First-principles data

Q: What does transition-state theory on rev-vdW-DF2//r2SCAN+rVV10 give for the etch step (*Si)3SiH + MeOH(g) → (*Si)3Si(OCH3) + H2(g) (MeOH replacing H) on Si(111) with one H on each top Si atom (cell area 1.15 nm²) (remark: r2SCAN+rVV10 missed its lab check on barriers)?
A: The lg(r/s⁻¹) per free surface site at 25 °C, starting from the gas at a pressure of 1 Torr is -18.1, the lg(r/s⁻¹) per free surface site at 250 °C, starting from the gas at a pressure of 1 Torr is -9.7, the lg(r/s⁻¹) per free surface site at 600 °C, starting from the gas at a pressure of 1 Torr is -5.1, the base-10 logarithm of the forward rate constant in s⁻¹ at 25 °C, with the adsorbed state as the initial state is -10.2 and the base-10 logarithm of the forward rate constant in s⁻¹ at 250 °C, with the adsorbed state as the initial state is -1.0.

Q: What does optB88-vdW//rev-vdW-DF2 give for orthorhombic Ti3B4 [Immm] (remark: not checked against measurements)?
A: The formation energy from the elements is -0.93 eV atom⁻¹.

Task: estimate the HSE06 hybrid DFT result for the B–vacancy pair in cubic C [Fd-3m] (charge 0, spin 1/2, about Cs symmetry, nucleus: C with 3 C at 1.49 to 1.51 Å, with the most spin, mean of 2 alike) (remark: may be spin-contaminated).
Answer: smallest-magnitude principal value of the ¹³C hyperfine tensor 132 MHz, intermediate-magnitude principal value of the ¹³C hyperfine tensor 132 MHz, ¹³C hyperfine tensor eigenvalue with the largest absolute value 294 MHz and part of the ¹³C hyperfine constant a_iso due to core-electron spin polarization -61.7 MHz

Task: estimate the HSE06 on r2SCAN geometries result for a Ga atom (bonded to 4 O; 3.73 Å from the defect) at interstitial H (charge -1; as a hydroxyl; nearest metals Ga at 2.3 Å, In at 2.5 Å, In at 2.7 Å, In at 2.9 Å and Zn at 3.2 Å) in amorphous mixed oxide of indium, gallium and zinc in the atomic proportions 2:2:1 (remark: such values missed their lab check; a learned potential made the glass; metals trap two of the electrons, and in HSE06 such forms are almost never as stable as charge +1; the sign means little, as η is near 1).
Answer: ⁷¹Ga quadrupolar coupling constant C_Q 23.6 MHz